HgZnS2 (P2), -2.4% uniaxial strain along [001] | GGA-PBEsol | conduction-band effective mass 0.13 m_0